Simulation summary

We ran optB88-vdW on Ge at the Al position (Ge(Al)) (next to 1 N) in Ga2Al3N3P2 (R3m) (on 1 of 12 sublattice sites) and found that its mean density of states in a window of roughly ±0.4 eV centred on EF is 0.101 states/eV per atom.

We ran vdW-DF3-opt2 on VMo4Si3 (I4/mcm) (remark: doubtful: it includes the strain energy of another functional's geometry) and found that its formation energy is -0.45 eV/atom.

We ran GAM on Co3AgCu (Pm) and found that its mean density of states in a window of roughly ±0.4 eV centred on EF is 1.059 states/eV per atom, its spin polarization near EF is -74.95 % and its highest spin moment of any atom is 1.884 μ_B.

We ran DFT-r2SCAN on As substituting for Ge (next to 2 Ge and 2 Si) in Sn2Ge3Si7 (Cm) (1 in 9) (remark: doubtful) and found that its substitutional energy is 0.52 eV.